Formula  System  Functional  Ionization potential [eV]
PtTeCl$_{2}$  freestanding sheet  WC  6.70